First-principles data

DFT-LDA gives a substitutional Ta impurity at the Nb site in intermetallic NbMo$_7$ (space group R$\bar{3}$m, rhombohedral) (substituted fraction x = 1/4) (remark: doubtful: it includes the strain energy of another functional's geometry) a ΔE$_{sub}$ of -0.15 eV.
PET-OMAD-S (machine-learned potential) predicts that a substitutional Pb impurity at the Ca site (6-fold site) in calcium iridium oxide (Ca$_5$Ir$_3$O$_{12}$) (space group P$\bar{6}$2m, hexagonal) (substituted fraction x = 1/10) has a ΔE$_{sub}$ of 4.00 eV.